At the DFT (PBEsol) level, selenium substituting for sulfur (SeS) (next to 1 Cd and 3 Mo) in Chevrel-type Mo<sub>6</sub>CdS<sub>8</sub> (site fraction 1/16) shows an energy of substitution of 0.59 eV.
At the HSE06+D3 level, a two-dimensional crystal of SbS<sub>2</sub> in C2/m, #12 (2 layers thick) shows a theoretical lowest direct bandgap of 2.562 eV.
At the HSE06+D3(BJ) level, Ru<sub>2</sub>Cl<sub>5</sub>I in Amm2, #38 shows a density of states within about 0.4 eV of the Fermi energy of 0.419 states/eV per atom.
According to TASK, a two-dimensional crystal of GeSb<sub>2</sub>Te<sub>4</sub> in Pbam, #55 (1L) has a theoretical E<sub>g</sub> of 0.80 eV.
According to r²SCAN+D3(BJ), sulfur substituting for selenium (S<sub>Se</sub>) (site 2 of 4) in Mo<sub>3</sub>VSe<sub>8</sub> in Pmm2, #25 (dopant: S, 3.12%) has a unit cell dimension a of 3.300 Å, a b lattice parameter of 12.80 Å, a length of lattice vector c of 5.728 Å, an average nearest-neighbor distance at the 3-coordinate dopant site of 2.376 Å and a change in average atomic volume of -0.410 %.
According to r²SCAN+rVV10, a neutral Nb-on-V antisite in TaNb2VN4 in P-6m2 (32-atom cell, from the pure elements) has a formation enthalpy of -0.25 eV.
According to r2SCAN meta-GGA, AlInGaTe<sub>3</sub> in C2/m, #12 has a density of states within about 0.4 eV of the Fermi energy of 0.355 states/eV per atom.
At the r²SCAN+rVV10 level, sulfur substituting for oxygen (SO) (site 1 of 2) in Ni<sub>2</sub>FeTaO<sub>6</sub> in R3, #146 (site fraction 1/24) shows a total magnetization of the cell of 20 Bohr magnetons and a maximum local spin moment of 3.954 Bohr magnetons.
According to DFT (PBEsol), Nb<sub>10</sub>AgAu in C2/m, #12 has a volume of 17.3 Å³/atom.
At the PET-OMat-S (machine-learned potential) level, a neutral selenium monovacancy (VSe) (site 4 of 6) in CdHg<sub>2</sub>Zn<sub>3</sub>Se<sub>6</sub> in Pmm2, #25 (pure-element reservoirs, 24-atom supercell) shows a formation enthalpy of 2.56 eV.
At the PET-OMat-S (machine-learned potential) level, Fe<sub>6</sub>SiSnGe in P-6, #174 shows a volume of 13.2 Å³/atom.
At the AM05+U level, tantalum substituting for copper (TaCu) in 2H beta-CuCNS (site fraction 1/8) (remark: doubtful: differences from other cells or methods may come from unequal k-meshes, smearings or other settings) shows a maximum local spin moment of 0.767 Bohr magnetons.